Computed values

An O atom (of a hydroxyl; neighbours Ga at 1.87 Å (which has 4 O), In at 2.18 Å (5 O); H at 0.990 Å; 0.99 Å from the defect) at interstitial H (charge +1; as a hydroxyl; nearest metals In at 2.5 Å, Ga at 2.5 Å, Zn at 2.9 Å, In at 2.9 Å and In at 3.1 Å) in amorphous multicomponent oxide with In, Ga and Zn cations in a mole ratio of 5:1:3 was studied in r²SCAN (remark: not checked against measurements; a learned potential made the glass; includes a lasting rearrangement of the glass; without the cell's charged background, about 0.2 eV higher per unit of positive charge; with the core hole its sign may differ), where its O 1s binding energy shift without final-state effects, relative to the O average in the defect-free film equals 0.98 eV and its O 1s binding energy shift in the initial-state approximation, relative to the same atom without the defect equals 0.81 eV.